r²SCAN run on monoclinic SSeTe2Zn4 (space group Cm), +0.8% uniaxial strain along [001] finished: hole eff. mass (directional harmonic avg.) = 0.323 mₑ, strain energy per atom = 0.318 meV/atom, uniaxial stress σ (positive in tension) = 0.591 GPa
rev-vdW-DF2 run on hexagonal tin(IV) oxide (SnO2) (space group P6_222) (remark: doubtful) finished: hole eff. mass (directional harmonic avg.) = 5.564 mₑ
rev-vdW-DF2 run on monoclinic InN4Sc3 (space group C2/c), +3% biaxial strain in the (001) plane finished: hole eff. mass (directional harmonic avg.) = 0.494 mₑ
SCAN+rVV10 run on monoclinic Hg2MgS3 (space group Cm), Cm order finished: hole eff. mass (directional harmonic avg.) = 0.260 mₑ, energy per atom referenced to the Cc atomic arrangement = 1.943 meV/atom
r²SCAN run on monoclinic oxygen (O) (space group C2/m), at 6 GPa (remark: doubtful) finished: hole eff. mass (directional harmonic avg.) = 1.973 mₑ
HSE06+D3 run on monoclinic C6H10F6N2Si (space group P2/c), at 2 GPa (remark: doubtful) finished: hole eff. mass (directional harmonic avg.) = 4.361 mₑ
GAM run on wurtzite cadmium(II) selenide (space group P6_3mc) finished: hole eff. mass (directional harmonic avg.) = 0.197 mₑ; vs measured: hole mass = 0.6 m_e (density-of-states)
LDA run on triclinic O5SbSrV (space group P-1) finished: hole eff. mass (directional harmonic avg.) = 1.530 mₑ
vdW-DF2 run on monoclinic carbon (C) (space group C2/m), +0.5% uniaxial strain along [100] finished: hole eff. mass (directional harmonic avg.) = 0.567 mₑ, strain energy per atom = 0.458 meV/atom, uniaxial stress σ (positive in tension) = 4.956 GPa; vs measured: unstrained C (diamond, Fd-3m): hole mass = 1.1 m_e (300 K)
TASK run on rhombohedral MgPb3Se4 (space group R-3m), +1.5% uniaxial strain along [1-100] finished: hole eff. mass (directional harmonic avg.) = 0.207 mₑ
LDA run on tetragonal zirconium orthogermanate (ZrGeO4) (space group I4_1/amd) finished: hole eff. mass (directional harmonic avg.) = 2.301 mₑ
GGA-PBEsol run on rhombohedral magnesium monoxide (MgO) (space group R3m) finished: hole eff. mass (directional harmonic avg.) = 1.064 mₑ, optical transition energy (median) = 9.057 eV
GGA-PBEsol run on monoclinic Ca2Ge4S3Se3 (space group P2/m), on the lattice of Ca2Sn4Se3S3 finished: hole eff. mass (directional harmonic avg.) = 0.288 mₑ
GGA-PBEsol run on CaAgTeF (space group P4/nmm), +0.5% uniaxial strain along [001] (remark: doubtful) finished: hole eff. mass (directional harmonic avg.) = 0.410 mₑ
GGA-PBEsol run on rhombohedral Ga2N7Sc3Y2 (space group R3m), on the lattice of Sc3In2Ga2N7 (remark: doubtful: the gap is so narrow that the bands may be inverted) finished: hole eff. mass (directional harmonic avg.) = 0.570 mₑ
GGA-PBEsol run on tetragonal Hf2MoO8Zr (space group P-42m) (remark: doubtful) finished: hole eff. mass (directional harmonic avg.) = 1.340 mₑ
HISS+SOC run on tetragonal CdNO2Ta (space group P4mm) (remark: doubtful) finished: hole eff. mass (directional harmonic avg.) = 1.212 mₑ
r²SCAN run on alpha-quartz germanium(IV) oxide (remark: doubtful) finished: hole eff. mass (directional harmonic avg.) = 5.045 mₑ
GGA-PBEsol run on trigonal Cd3MgS6Zn2 (space group P3m1), -1% biaxial strain in the (11-20) plane finished: hole eff. mass (directional harmonic avg.) = 0.494 mₑ, strain energy per atom = 1.484 meV/atom, average in-plane stress (tensile positive) = -0.934 GPa
LDA run on C7H8P4Te (space group P21) finished: hole eff. mass (directional harmonic avg.) = 0.673 mₑ
r2SCAN+D3(BJ) run on monoclinic ethenetetracarbonitrile (C6N4) (space group P2_1/c) (remark: doubtful) finished: hole eff. mass (directional harmonic avg.) = 2.026 mₑ
GFN1-xTB (tight binding) run on brookite titanium(IV) oxide (space group Pbca), -0.75% biaxial strain in the (001) plane finished: hole eff. mass (directional harmonic avg.) = 3.097 mₑ, strain energy per atom = 0.937 meV/atom, average in-plane stress (tensile positive) = -2.100 GPa; vs measured: unstrained TiO2 (anatase, I41/amd): hole mass = 0.8 m_e (298 K)
r²SCAN run on GaB3N4 (space group Imm2) (remark: doubtful) finished: hole eff. mass (directional harmonic avg.) = 0.736 mₑ
GGA-PBEsol run on Zn2CdMg4STe6 (space group Cm) finished: hole eff. mass (directional harmonic avg.) = 0.329 mₑ
r²SCAN run on orthorhombic AlKO6Zr2 (space group Pmmm) (remark: doubtful) finished: hole eff. mass (directional harmonic avg.) = 2.183 mₑ
HLE16 run on K2HgSnSe4 (space group I-42m) finished: hole eff. mass (directional harmonic avg.) = 1.339 mₑ
HSE run on Ta4Os2NiPdSn4 (space group I-4), +1.5% biaxial strain in the (001) plane (remark: doubtful) finished: hole eff. mass (directional harmonic avg.) = 0.801 mₑ
r²SCAN run on triclinic MgNa2S3SeZr (space group P1) finished: hole eff. mass (directional harmonic avg.) = 0.644 mₑ, energy per atom referenced to the Pm atomic arrangement = -4.127 meV/atom
LDA run on C10H8Br2F2N2Pd (space group P-1) (remark: doubtful) finished: hole eff. mass (directional harmonic avg.) = 3.427 mₑ
LDA run on cubic baria (BaO) (space group Pm-3m), on the lattice of SrO finished: hole eff. mass (directional harmonic avg.) = 0.773 mₑ
mBJ run on Li7BiO6 (space group R3) (remark: doubtful) finished: hole eff. mass (directional harmonic avg.) = 3.606 mₑ
r²SCAN run on BaCaSbH (space group P63mc) (remark: doubtful) finished: hole eff. mass (directional harmonic avg.) = 1.205 mₑ